DFT results

Q: What does r²SCAN+rVV10 give for a surface O atom (bonded to 2 Zr, and to Zr of the adsorbate; 0.6 Å below the adsorbate-free surface's top heavy atom; one of 2 alike) beside the adsorbed product of the step O-H* + ZrCp(NMe2)3 → O-Zr(C5H5)(NMe2)2* + HNMe2 on hydroxylated (001) surface of monoclinic ZrO$_{2}$ with 7.5 bridging OH groups per nm² (adsorption density 0.93 nm⁻²) (remark: the product may have lower forms)?
A: The d$_{min}$(O–Zr) is 2.05 Å, the longest O–Zr bond length is 2.17 Å and the O–Zr(ads) bond length is 2.17 Å.